crystal & case & functional & remark & result \\
\hline
self-trapped holes (peroxide, charge state +2) in amorphous Ga-Zn-O (Ga:Zn = 1:5) & on atoms up to a few Å from an O site at the VB top, whose original bonds to Zn measured 1.93, 2.01, 2.04 and 2.08 Å & HSE06 (relaxed in HSE06) & a learned potential made the glass; not checked against measurements, and a related check on crystals missed; one site in one model & effective electron correlation energy (U) -0.58 eV \\
interstitial molecular O₂ in amorphous In-Ga-Zn-O with In:Ga:Zn of 1:2:1 & next to a cavity, relaxed structure at charge 0: triplet O₂ bound to Zn through one O at 2.37 Å, second O not metal-bound & HSE06 (relaxed in HSE06) & a learned potential made the glass; not checked against measurements, and a related check on crystals missed; one site in one model; includes a lasting rearrangement of the glass & effective electron correlation energy (U) 0.14 eV \\
O at an interstitial site in amorphous In-Ga-Zn oxide (In:Ga:Zn = 4:1:1 at. ratio) & at a site where it rests at charge 0 as a peroxide ion, with O bonded to Zn at 2.08 Å, In at 2.16 Å, and O bonded to In at 2.18 Å, In at 2.31 Å, Zn at 2.36 Å & HSE06 (relaxed in HSE06) & a learned potential made the glass; not checked against measurements, and a related check on crystals missed; one site in one model & effective electron correlation energy (U) -0.87 eV \\
O interstitial near the amorphous HfO₂/amorphous In₃GaZn₂O₈ interface & 0.4 Å into the amorphous In3GaZn2O8 from interface 1, bonded to 1 Hf + 1 O + 2 Zn at charge 0, bonded to 2 In + 2 Zn at charge -2 & TASK & one site in one model; not converged with the cell's size; the same calculation in HSE06 missed its lab check & U_eff = E(q+1) + E(q−1) − 2E(q) at q = -1 -0.65 eV \\
interstitial hydrogen near the SiO₂-on-Si₀.₇₅Ge₀.₂₅(001) interface, Si₀.₇₅Ge₀.₂₅ strained to Si & d = 3.9 Å from interface 2 into Si₀.₇₅Ge₀.₂₅, q = +1: 2 Si neighbours, q = -1: 1 Si neighbours & hybrid DFT (HSE06) & one site in one model; this method missed its lab check & U_eff = E(q+1) + E(q−1) − 2E(q) at q = 0 -0.21 eV \\
substitutional N on the O site in amorphous In-Zn-O (In:Zn = 2:1) & site-averaged value & DD-PBE0 & a learned potential made the glass; not checked against measurements, and a related check on crystals missed; a single hole may be bound too weakly & effective electron correlation energy (U) -0.28 eV \\
Ga vacancy near the interface of Al2O3 on GaN(0001) & in GaN, 0.8 Å from interface 1 (GaN (0001), Ga face, against Al₂O₃), 3 N + 1 O neighbours & hybrid DFT (HSE06) & one site in one model; includes a wider rearrangement of the stack; not converged with the cell's size; this method missed its lab check & U_eff = E(q+1) + E(q−1) − 2E(q) at q = -2 0.51 eV \\
self-trapped holes (a peroxide at charge +2) in amorphous In-Ga oxide (In:Ga = 1:2) & mean over sites at the top of the valence band & HSE06 (relaxed in HSE06) & a learned potential made the glass; not checked against measurements, and a related check on crystals missed & effective electron correlation energy (U) -0.79 eV \\
single N-for-O substitution in an amorphous oxide with cation composition In:Ga:Zn = 5:1:6 & at an O site with original In–O bond lengths of 1.99, 2.19, 2.20 and 2.24 Å & HSE06 (relaxed in HSE06) & a learned potential made the glass; not checked against measurements, and a related check on crystals missed; one site in one model & effective electron correlation energy (U) -0.83 eV \\
Si(001)/SiO₂ interface, model 2 & Si dangling bond (backed by three Si, a centre of the Pb family) near the interface, located in Si, interface 2 at a distance of 1.3 Å & hybrid DFT (HSE06) & one site in one model; this method failed its lab check & U_eff = E(q+1) + E(q−1) − 2E(q) at q = 0 0.90 eV \\
nitrogen incorporated in place of oxygen in an amorphous InGaZnO₄ network quenched at 3 kelvin per picosecond & site-averaged value & HISS & a learned potential made the glass; not checked against measurements, and a related check on crystals missed; a single hole may be bound too weakly & effective electron correlation energy (U) 0.24 eV \\
near-interface Si_C in SiO₂/4H-SiC (polar faces) & SiO₂ on C-face 4H-SiC(0001̄), interface 2, 5.8 Å deep in the 4H-SiC, site with 4 Si neighbours & HISS & one site in one model; the same calculation in HSE06 missed its lab check & U_eff = E(q+1) + E(q−1) − 2E(q) at q = +1 0.70 eV \\
interstitial molecular O₂ in amorphous In-Ga-Zn-O with In:Ga:Zn of 1:3:2 & at the edge of a void, where it stays an S = 1 O₂ molecule at net charge 0, neither O attached to a metal atom & hybrid DFT (HSE06) & a learned potential made the glass; not checked against measurements, and a related check on crystals missed; one site in one model & effective electron correlation energy (U) 0.20 eV \\
germanium dangling bond back-bonded to three germanium atoms near the interface of HfO₂ with Ge(001) & 0.6 Å above the lower Ge(001)/HfO₂ interface, in the Ge, interface 2 & DFT (r2SCAN) & one site in one model; the same calculation in HSE06 failed its lab check on Si and SiC & U_eff = E(q+1) + E(q−1) − 2E(q) at q = 0 0.26 eV \\
an interstitial O2 molecule in amorphous Ga2O3 & at a site beside a void where it rests at charge 0 as a triplet O2 molecule, with O bonded to no metal, and O bonded to no metal & HSE06 (relaxed in HSE06) & a learned potential made the glass; not checked against measurements, and a related check on crystals missed; one site in one model & effective electron correlation energy (U) -0.07 eV \\
self-trapped holes (peroxide, charge state +2) in amorphous In-Ga-O (In:Ga = 1:1) & localized within a few Å of an O site at the valence band maximum, originally coordinated by one Ga (1.85 Å) and two In (2.06, 2.16 Å) & HISS & a learned potential made the glass; not checked against measurements, and a related check on crystals missed; a single hole may be bound too weakly; one site in one model & effective electron correlation energy (U) -0.71 eV \\